{"formula": "chalcopyrite ZnSiAs2", "sg": "I-42d", "case": "Nb substituting for Zn, 25% Nb", "xc": "PBEsol+DMFT", "largest lasting moment of a d shell in the paramagnet [μB]": 0.887, "largest instantaneous moment of a d shell [μB]": 1.897}
{"formula": "L12 TiIr3", "sg": "Pm-3m", "xc": "PBEsol+DMFT", "largest lasting moment of a d shell in the paramagnet [μB]": 0.000, "largest instantaneous moment of a d shell [μB]": 1.565}
{"formula": "BaF6InV", "sg": "P3m1", "xc": "PBEsol+DMFT", "largest lasting moment of a d shell in the paramagnet [μB]": 1.963, "largest instantaneous moment of a d shell [μB]": 2.081}
{"formula": "NiOZr3", "sg": "Cmcm", "case": "Ni-site Si (Si(Ni)), 1 in 6", "xc": "PBEsol+DMFT", "largest lasting moment of a d shell in the paramagnet [μB]": 0.060, "largest instantaneous moment of a d shell [μB]": 1.068}
{"formula": "1T-VS2", "sg": "P-3m1", "xc": "PBEsol+DMFT", "largest lasting moment of a d shell in the paramagnet [μB]": 0.460, "largest instantaneous moment of a d shell [μB]": 1.837}
{"formula": "PtMn", "sg": "P4/mmm", "xc": "PBEsol+DMFT", "largest lasting moment of a d shell in the paramagnet [μB]": 3.945, "largest instantaneous moment of a d shell [μB]": 4.048}
{"formula": "Fe2Ir(010) surface", "sg": "Cmcm", "case": "13.2 Å film", "xc": "PBEsol+DMFT", "remark": "not the ground state", "largest lasting moment of a d shell in the paramagnet [μB]": 2.031, "largest instantaneous moment of a d shell [μB]": 2.489}
{"formula": "Hf3O8Ti", "sg": "P-43m", "xc": "PBEsol+DMFT", "largest lasting moment of a d shell in the paramagnet [μB]": 0.017, "largest instantaneous moment of a d shell [μB]": 1.178}